Simulation summary

Q: What does PBE+D3(BJ) give for the Ca-Mg compound CaMg2 [P6_3/mmc, hexagonal]?
A: The density of states within about 0.4 eV of the Fermi level is 0.601 states/eV per atom.

Task: estimate the r²SCAN result for NiPdRh4S8 (nickel palladium rhodium sulfide) [F-43m, cubic].
Answer: density of states within about 0.4 eV of the Fermi level 0.608 states/eV per atom